{"compound": "ordered KSbS0.5Te1.5", "space_group": "#1", "method": "PBEsol", "CBM effective mass [m_0]": 0.35}
{"compound": "K4Au4Se7S", "space_group": "Imm2", "method": "PBEsol", "CBM effective mass [m_0]": 0.63}